Within optB88-vdW//rev-vdW-DF2, Al(C2H5)3 adsorbed on Al-terminated RuAl(100) precovered with 14.9 Al per nm² (1.07 nm² cell) (remark: the same calculation in rev-vdW-DF2 missed its lab check on clean surfaces; an adsorbed state may be short-lived; the layer is metastable) is found to have an E_ads (negative if bound) of -1.29 eV and a change in E_ads with respect to the pristine surface (positive = less strongly bound) of 0.40 eV.
Within r2SCAN+rVV10, GeH4 on β-Ga2O3(010) with a fluorinated surface of 2.9 terminal and 8.7 bridging F per nm² (molecular adsorbate, areal density 0.73 nm⁻²) (remark: not checked against measurements; the surface is metastable, as it has a lower form) is found to have an adsorption energy E_ads (negative = exothermic) of -0.66 eV.
TiCl4 on (2×1) Si0.5Ge0.5(100) with the dimer dangling bonds saturated by hydrogen, one H per dimer atom (molecular adsorbate, areal density 0.82 nm⁻²) was studied in r2SCAN+rVV10 (remark: not checked against measurements; one random arrangement of the alloy), where its adsorption energy E_ads (negative = exothermic) equals -0.40 eV.
phenol adsorbed on TiN(111), with a full layer of NH in the places of the next N (coverage 1.08 per nm², intact) was studied in rev-vdW-DF2 (remark: not checked against measurements; an idealized termination), where its adsorption energy E_ads (negative = exothermic) equals -0.48 eV.